DFT results

- alpha-quartz SiO$_{2}$ [P3$_{2}$21], complex of substitutional sulfur on the oxygen site and substitutional zirconium on the silicon site, charge state +2: r²SCAN Bader charge of O (one atom 3.6 Å from the defect's centre) -1.61 e, Bader charge of O (one atom 3.7 Å from the defect's centre) -1.60 e, Bader charge of O (one atom 3.9 Å from the defect's centre) -1.60 e, Bader charge of O (one atom 4.0 Å from the defect's centre) -1.59 e, Bader charge of O (mean over 2 atoms 4.1 Å from the defect's centre) -1.61 e, Bader charge of O (one atom 4.2 Å from the defect's centre) -1.60 e
- hydroxylated monoclinic HfO$_{2}$ ($\bar{1}$11) facet with 2.3 terminal OH and 2.3 μ-OH groups per nm², surface O atom (bonded to 3 Hf, and to W of the adsorbate; 1.3 Å below the adsorbate-free surface's top heavy atom) beside the adsorbed product of the step O-H* + W(NtBu)2(NMe2)2 → O-W(NtBu)2(NMe2)* + HNMe2, adsorbate coverage of 0.76 per nm²: r2SCAN on r2SCAN+rVV10 geometries (remark: the product may have lower forms) Bader charge of O (ground state) -1.35 e, Bader charge of O (with the core hole, counting its charge) -0.83 e